Computed values

PBEsol gives AlCoTi (P6_3/mmc) (remark: without LO-TO splitting) a top optical phonon of 397 cm⁻¹.

SevenNet-0 (machine-learned potential) predicts that MgPbSSe (P-6m2) (remark: without LO-TO splitting) has a top optical phonon of 308 cm⁻¹.

PBEsol gives Al2AgTi (I-4m2) (remark: without LO-TO splitting) a top optical phonon of 322 cm⁻¹.

MACE-MPA-0 (machine-learned potential) gives AuRuTa (I4mm) (remark: without LO-TO splitting) a top optical phonon of 166 cm⁻¹.

PBEsol predicts that ZnAgAu2 (R-3m) (remark: without LO-TO splitting) has a top optical phonon of 201 cm⁻¹.

SevenNet-0 (machine-learned potential) predicts that V3Mn2Co (P4/mmm) (remark: without LO-TO splitting) has a top optical phonon of 267 cm⁻¹.

SevenNet-0 (machine-learned potential) predicts that MgRuIn2 (Cmcm) (remark: without LO-TO splitting) has a top optical phonon of 191 cm⁻¹.

PBEsol predicts that Al2Ag2La (I4/mmm) (remark: without LO-TO splitting) has a top optical phonon of 344 cm⁻¹.

MACE-MPA-0 (machine-learned potential) predicts that Fe10Si (C2/m) (remark: without LO-TO splitting) has a top optical phonon of 303 cm⁻¹.

SevenNet-l3i5 (machine-learned potential) gives AlRh2Mg2 (P4/mbm) (remark: without LO-TO splitting) a top optical phonon of 338 cm⁻¹.

PBEsol gives Al2Zn4Sc3 (C2/m) (remark: without LO-TO splitting) a top optical phonon of 327 cm⁻¹.

PBEsol predicts that Ni3Cs2Te4 (Fmmm) (remark: without LO-TO splitting) has a top optical phonon of 267 cm⁻¹.

PBEsol predicts that Zn6MnMg (Amm2) (remark: without LO-TO splitting) has a top optical phonon of 303 cm⁻¹.

r2SCAN gives Ni3PtFe2Mn4 (P4mm) (remark: doubtful: it relaxed to a cell whose proportions differ from the given one's by over 8%; without LO-TO splitting) a top optical phonon of 281 cm⁻¹.

MACE-MPA-0 (machine-learned potential) predicts that Au3GeSb (P-1) (remark: doubtful; without LO-TO splitting) has a top optical phonon of 170 cm⁻¹.

PET-MAD-S 1.6 (machine-learned potential) gives WTi2Si2 (P4/mbm) (remark: without LO-TO splitting) a top optical phonon of 465 cm⁻¹.